Calculated properties

At the rev-vdW-DF2 level, the reaction Al(acac)(CH3)2* → Al(acac)(CH3)* + CH3* on Al-terminated Ni2Al3(10-11) (acac: acetylacetonate) shows a stretched Al-C bond length in the TS geometry (bond breaking) of 2.11 Å, a magnitude of the TS imaginary frequency with the slab atoms held fixed of 50 cm⁻¹, a net atomic Bader charges summed over the adsorbate in the transition state of -1.86 e and a ZPE correction to Ea,fwd of 0.00 eV. According to rev-vdW-DF2, the reaction Al(C2H5)3* → Al(C2H5)2* + C2H5* on Al/Sc-terminated Al3Sc(111) precovered with 5.2 C2H5 per nm² (1.16 nm² cell) (remark: the layer rearranges into a higher form than its reference, and a lower one may exist) has a stretched Al-C bond length in the TS geometry (bond breaking) of 2.87 Å, a magnitude of the TS imaginary frequency with the slab atoms held fixed of 90 cm⁻¹, a net atomic Bader charges summed over the adsorbate in the transition state of -0.74 e and a ZPE correction to Ea,fwd of 0.05 eV. At the rev-vdW-DF2 level, the elementary step Al(CH3)3F* + * → Al(CH3)2F* + CH3* on Pt(111) shows a stretched Al-C bond length in the TS geometry (bond breaking) of 2.90 Å, a magnitude of the TS imaginary frequency with the slab atoms held fixed of 94 cm⁻¹, a net atomic Bader charges summed over the adsorbate in the transition state of 1.22 e and a ZPE correction to Ea,fwd of -0.02 eV. At the rev-vdW-DF2 level, the reaction Al(MeCp)* → Al* + (MeCp)* on Al-terminated D023-ZrAl3(110) (remark: DFT didn't follow the whole path) shows a stretched Al-C bond length in the TS geometry (bond breaking) of 2.50 Å, a magnitude of the TS imaginary frequency with the slab atoms held fixed of 67 cm⁻¹, a net atomic Bader charges summed over the adsorbate in the transition state of -0.61 e and a ZPE correction to Ea,fwd of -0.06 eV. According to rev-vdW-DF2, the elementary step *Al(CH3CH(CH2)CH3) → *Al + *CH3CH(CH2)CH3 on the Al termination of NiAl(100) (remark: the barrier may be too low, as DFT didn't follow the whole path) has a stretched Al-C bond length in the TS geometry (bond breaking) of 2.61 Å, a magnitude of the TS imaginary frequency with the slab atoms held fixed of 24 cm⁻¹, a net atomic Bader charges summed over the adsorbate in the transition state of -0.70 e and a ZPE correction to Ea,fwd of -0.06 eV.